{"compound": "trigonal CaIr₂O₆", "space_group": "P3̄1m", "system": "(112̄0) face, 7.9 Å thick layer", "method": "HSE06 hybrid DFT", "remark": "doubtful: this k-mesh is coarse for a metal", "valence band maximum below the vacuum level [eV]": 6.03}
{"compound": "monoclinic ScIBr", "space_group": "P2₁/m", "system": "Se substitutional on Br (Se(Br)), 1 in every 8 substituted", "method": "PET-OMat-S (machine-learned potential)", "remark": "doubtful: it includes the strain energy of another functional's geometry", "substitution energy E_sub [eV]": -0.44}
{"compound": "tetragonal SrGaAlSe₄", "space_group": "P4/nbm", "method": "DFT (PBEsol)", "formation energy per atom [eV atom⁻¹]": -1.15}
{"compound": "Ta3Mo", "space_group": "P4/nmm", "system": "(100) surface, 9.7 Å film", "method": "EAM (force field)", "E_surf [J/m2]": 2.42}
{"compound": "Hf2NbAl", "space_group": "P4/mmm", "system": "neutral Nb-on-Hf antisite, 32-atom cell", "method": "r2SCAN+rVV10", "density of states N(E) averaged over approximately EF ± 0.4 eV [states/eV per atom]": 0.869}
{"compound": "HfTiNi2", "space_group": "P21/m", "system": "(010) surface, 5.9 Å film", "method": "r2SCAN meta-GGA", "E_surf [J/m2]": 2.33}
{"compound": "tetragonal ordered LaGa₀.₈Al₀.₂", "space_group": "P4/mmm", "system": "(101) face, 10.9 Å thick layer", "method": "r2SCAN meta-GGA", "density of states N(E) averaged over approximately EF ± 0.2 eV [states/eV per atom]": 0.748}
{"compound": "cubic ZrS₂", "space_group": "Fd3̄m", "system": "(001) face, 7.7 Å thick layer", "method": "r2SCAN meta-GGA", "E_surf [J/m2]": 0.56}
{"compound": "tetragonal FeSn₄", "space_group": "P4/mcc", "system": "(101) face, 6.4 Å thick layer", "method": "DFT (PBEsol)", "mean nearest-neighbor separation [angstrom]": 2.520, "film thickness measured between the outermost atomic centers [angstrom]": 5.078, "smallest interatomic separation [angstrom]": 2.459}
{"compound": "Ba3Sr", "space_group": "Cmcm", "system": "(001) surface, 3.4 Å film", "method": "HSE06 hybrid DFT", "remark": "doubtful: it includes the strain energy of another functional's geometry", "E_surf [J/m2]": 0.34}
{"compound": "SrCa7", "space_group": "Fm-3m", "method": "HSEsol", "density of states N(E) averaged over approximately EF ± 0.4 eV [states/eV per atom]": 0.932}
{"compound": "orthorhombic Lu₃TaO₇", "space_group": "C222₁", "system": "Pb substitutional on Lu (Pb(Lu)) (7-fold site), 1 in every 12 substituted", "method": "vdW-DF-cx", "remark": "doubtful: it includes the strain energy of another functional's geometry", "substitution energy E_sub [eV]": 7.52}
{"compound": "trigonal In₃N₂As", "space_group": "P3m1", "system": "S substitutional on N (S(N)) (site 1 of 2), 1 in every 8 substituted", "method": "r2SCAN meta-GGA", "density of states N(E) averaged over approximately EF ± 0.4 eV [states/eV per atom]": 0.136}
{"compound": "orthorhombic TlCuZrSe₃", "space_group": "Cmcm", "system": "(110) face, 7.4 Å thick layer", "method": "DFT (PBEsol)", "E_surf [J/m2]": 0.45}
{"compound": "cubic Ba₂AlTaO₆", "space_group": "Fm3̄m", "system": "neutral vacant O site (Va(O)), 40-atom supercell, referenced to the pure elements", "method": "HSE06 hybrid DFT", "remark": "doubtful: it includes the strain energy of another functional's geometry", "energy of formation [eV]": 6.68}
{"compound": "Cu5Al2", "space_group": "R-3m", "system": "(10-11) surface, 11.5 Å film", "method": "BEEF-vdW", "remark": "doubtful: a label or description may not fit the structure that was computed", "density of states N(E) averaged over approximately EF ± 0.2 eV [states/eV per atom]": 0.331}